DFT results

Formula & Symmetry & Case & Functional & Bromine vacancy migration energy Em (machine-learning interatomic potential) [eV] \\
\hline
CsMnBr3 (cesium manganese bromide) & Pm-3m & ion: Br, by: vacancy, directions: 1 & a learned potential (on structures that it relaxed and DFT didn't) & 0.33 \\